DFT-LDA run on tetragonal CaBe2Ge2 (space group P4/nmm), neutral Ge-on-Be antisite (5-fold site), 30-atom cell finished: N(E) within ~0.4 eV of EF = 0.163 states/eV per atom
LAK run on rhombohedral Ta3C2N (space group R32) finished: N(E) within ~0.4 eV of EF = 0.633 states/eV per atom, ΔH_mix relative to TaN (P-6m2) and TaC (P-6m2) = -16.62 meV atom⁻¹